Computed values

Within GGA-PBEsol, a (101)-oriented GaZr4Si surface (P4/mcc, #124) (thickness t = 6.2 Å) is found to have a surface formation energy of 2.0 J m⁻². The (010) surface of ScCoP (Pnma) (9.3 Å film) was studied in vdW-DF-cx (remark: doubtful: it includes the strain energy of another functional's geometry), where its surface formation energy equals 2.4 J m⁻². a (110)-oriented PdMoHf4 surface (P4/mmm, #123) (thickness t = 11.7 Å) was studied in GGA-PBEsol, where its surface formation energy equals 2.0 J m⁻². Within WC, the (010) surface of TiMo (Pmmn) (11.0 Å film) (remark: doubtful: it includes the strain energy of another functional's geometry) is found to have a surface formation energy of 2.9 J m⁻². Within r²SCAN, a (100)-oriented Cu2MgSiS4 surface (I-42m, #121) (thickness t = 8.1 Å) is found to have a surface formation energy of 1.1 J m⁻². Within TM, a (10-11)-oriented Pt surface (P63/mmc, #194) (thickness t = 8.6 Å) (remark: doubtful: it includes the strain energy of another functional's geometry) is found to have a surface formation energy of 2.1 J m⁻². Measurements on Pt (Fm-3m) find a mean surface energy of 2.28 J/m² (solid at melting point). a (001)-oriented alpha-TeVO4 surface (thickness t = 6.0 Å) was studied in r2SCAN+rVV10 (remark: doubtful: it includes the strain energy of another functional's geometry), where its surface formation energy equals 0.7 J m⁻². Within r2SCAN+rVV10, a (110)-oriented CuNi5 surface (P4/mmm, #123) (thickness t = 5.2 Å) (remark: doubtful: it includes the strain energy of another functional's geometry) is found to have a surface formation energy of 2.8 J m⁻². The (10-11) surface of hcp Ru (P63/mmc) (8.2 Å film) was studied in PET-OMat-S (machine-learned potential), where its surface formation energy equals 2.9 J m⁻². Within r²SCAN, a (100)-oriented SnV7 surface (I4/mmm, #139) (thickness t = 8.5 Å) is found to have a surface formation energy of 2.4 J m⁻². The (110) surface of MgRuRhSi (F-43m) (12.6 Å film) was studied in DFT-LDA (remark: doubtful: it includes the strain energy of another functional's geometry), where its surface formation energy equals 2.1 J m⁻². a (001)-oriented Pb4CaS5 surface (Immm, #71) (thickness t = 10.4 Å) was studied in DFT-LDA (remark: doubtful: it includes the strain energy of another functional's geometry), where its surface formation energy equals 0.7 J m⁻².